Simulation summary

Compound & Symmetry & System & Method & Remark & Average Hf-site bond length (first coordination sphere) [Å] \\
\hline
HfGeSi & P2 & at 8 GPa & r2SCAN meta-GGA & doubtful: the result may have an error that comes from the set-up or the analysis & 2.840 \\